Computed values

According to DFT-r2SCAN, an O atom (bonded to 2 Ga and 1 Zn; 3.72 Å from the defect) at interstitial H (charge +1; as a hydroxyl; nearest metals Zn at 2.5 Å, Zn at 2.6 Å, Ga at 2.7 Å, In at 2.7 Å and In at 2.9 Å) in In-Ga-Zn oxide (amorphous, 2:2:1 metal atomic ratio) (remark: not checked against measurements; a learned potential made the glass; without the cell's charged background, about 0.2 eV higher per unit of positive charge; with the core hole its sign may differ) has an initial-state oxygen 1s core-electron binding energy minus its mean value in the film without defects of -0.21 eV and a defect-induced initial-state shift in the O 1s binding energy of the same atom of 0.23 eV.